Calculated properties

Task: estimate the HSE result for B3 In1 N4 (P-43m, no. 215).
Answer: calculated minimum direct band gap 4.664 eV

Task: estimate the PBEsol+D3(BJ) result for a freestanding sheet of Al2 Ga1 In3 Se6.
Answer: calculated minimum direct band gap 1.809 eV

Q: What does GW (G0W0 from PBE) give for Al2 N4 Sc1 Y1 (P2/m, no. 10) (under biaxial strain of -1.5% in the (001) plane, other dimensions fixed)?
A: The calculated minimum direct band gap is 1.408 eV.

Q: What does HSE06@PBE give for ordered K0.8Na0.2Cl (C2/m, no. 12)?
A: The calculated minimum direct band gap is 6.285 eV.

Q: What does optB88-vdW give for strontium nitride iodide (R-3m, no. 166)?
A: The calculated minimum direct band gap is 1.983 eV.

Task: estimate the GGA-PBE result for Al1 N4 Sc1 Y2 (R-3m, no. 166).
Answer: calculated minimum direct band gap 1.259 eV

Q: What does DFT-LDA give for Cd2TeS (Cm)?
A: The calculated minimum direct band gap is 0.640 eV.

Q: What does GGA-PBEsol give for wurtzite cadmium(II) selenide (P6_3mc, no. 186) ((0001)-plane biaxial strain: -0.75%)?
A: The calculated minimum direct band gap is 0.529 eV.
Measurements on unstrained CdSe (α, P63mc) find a band gap of 1.74 eV (298 K).

Task: estimate the GW (G0W0 from PBEsol) result for ordered AlSb0.25As0.75 (P-43m, no. 215).
Answer: calculated minimum direct band gap 1.234 eV

Task: estimate the r²SCAN result for Ca2 F2 O1 (Cmmm, no. 65).
Answer: calculated minimum direct band gap 3.807 eV

Q: What does HSE06@PBE give for cubic cesium lead trifluoride ((001)-plane biaxial strain: +0.75%)?
A: The calculated minimum direct band gap is 3.697 eV.

Task: estimate the HSE06@PBE result for NaI (Fm-3m) (+1.6% biaxial strain in the (110) plane).
Answer: calculated minimum direct band gap 4.524 eV
In experiments on unstrained NaI (Fm-3m), the band gap is 5.9 eV.